Q: What does PBEsol ΔSCF on r²SCAN+rVV10 geometries give for a surface Ru atom (bonded to H and 9 Ru, and to S of the adsorbate; 1.2 Å below the adsorbate-free surface's top heavy atom) beside the adsorbed product of the step H2S → SH* + H* (H2S dissociates at a bond to H) on 0.25 ML O(hcp)/Ru(0001)-(2×2) (coverage 0.99 × 10¹⁴ cm⁻²) (remark: the product may have lower forms)?
A: The EB(Ru 3d5/2) (EF = 0, calibrated to one experimental line) is 279.84 eV and the Ru 3d5/2 relative binding energy (substrate line set to zero) is -0.15 eV.